N4P2Sn(110) (Cmm2), terminated by half a plane of Sn2N4 over 2 P, from the bulk band edges by r²SCAN → VBM depth below vacuum 5.86 eV
Cl6INb3Te (P3m1) by r2SCAN+rVV10 → distance between the nearest niobium and chlorine atoms 2.41 angstrom, distance between the nearest niobium and tellurium atoms 2.71 angstrom, distance between the nearest niobium and iodine atoms 2.98 angstrom
SrGeTeO6 (P312), Ge on Te's site by HSE → charge-state transition level (1-/2-) referenced to the VBM 2.32 eV, charge-state transition level (1-/2-) under the CBM 2.81 eV
Br2Cl2CuRb2(100) (Cmce), terminated by Br over Rb, from the bulk band edges by r2SCAN+rVV10 → VBM depth below vacuum 5.34 eV
Mg0.875V0.125S (Fm-3m), substitutionally disordered alloy by r²SCAN → V/N 17.4 A^3/atom
wurtzite AlN (P63mc), Ga-on-Al substitution next to a Ti-on-Al substitution by PBE0 → charge-state transition level (1+/0) referenced to the VBM 3.96 eV, charge-state transition level (0/1-) referenced to the VBM 5.36 eV
BO2SeY(100) (Cmc21), terminated by BO2SeY over BO2SeY, from the bulk band edges by HSE → VBM depth below vacuum 5.36 eV
O2Zr (Pca21), C-on-O substitution, lattice site 4a (0.13 0.43 0.36), growth environment most favourable for its incorporation by r2SCAN with HSE06 band edges (remark: further charges may be stable) → E_f(q = -2, EF = E_VBM) 10.59 eV
quartz (O2Si) (P3221), Ge-on-Si substitution next to an O interstitial by HSE → binding energy (positive = bound) for (Ge_Si–O_i)× from Ge_Si× + O_i× 0.06 eV
monoclinic HfO2 (P21/c), N on O's site next to interstitial Cu by PBE0 (remark: the host may rearrange around N_O–Cu_i(-2)) → charge-state transition level (0/2-) referenced to the VBM 5.61 eV
AgCd2GaS4(110) (I-42m), terminated by S over 2 Cd, from the bulk band edges by HSE → VBM depth below vacuum 6.56 eV
chalcopyrite AlCuTe2, Mg-on-Al substitution, at the defect's most favorable μ limit by r2SCAN+rVV10 with HSE06 band edges → E_f(q = 0, EF = E_VBM) 0.82 eV, E_f(q = -1, EF = E_VBM) 0.88 eV
tetragonal rutile O2Sn, Al-on-Sn substitution next to a Zn-on-Sn substitution by r²SCAN → binding energy (positive = bound) for (Al_Sn–Zn_Sn)′′ from Al_Sn′ + Zn_Sn′ -0.07 eV, binding energy (positive = bound) for (Al_Sn–Zn_Sn)′′′ from Al_Sn′ + Zn_Sn′′ -0.72 eV
MgO6Ta2 (Pbcn), Ti-on-Ta substitution by r2SCAN with HSE06 band edges → ZPL (e⁻ capture at q = 0) 4.58 eV, lattice reorganization energy λ (e⁻ capture, initial q = 0) 1.42 eV, mean energy of the phonons coupled to electron capture by a center of charge 0 65 meV, lower bound on the electron–phonon coupling strength (Huang–Rhys S) for electron capture at defect charge 0 21.7, classical electron capture barrier ΔEb (initial charge 0) 1.77 eV, PL peak position for radiative electron capture by the 0 charge state 3.16 eV
AuGdSn(10-10) (P63mc), terminated by half a plane of Gd over AuSn by r²SCAN → half the trace of the surface stress tensor (tensile positive) -0.1 N/m
Cd2SeTe (I-42d), vanadium-on-Cd substitution by r2SCAN+rVV10 with HSE06 band edges → zero-phonon line energy E_ZPL for capture of a hole by the defect with charge 0 1.06 eV, Franck-Condon shift dFC for capture of a hole by a center of charge 0 0.31 eV, average phonon energy for hole capture in charge state 0 18 meV, lower limit of the Huang-Rhys parameter for hole capture at q = 0 17.3, classical nonradiative hole-trapping barrier (defect charge 0 before capture) 0.47 eV, PL band maximum ħω_max for radiative capture of a VBM hole in charge state 0 0.75 eV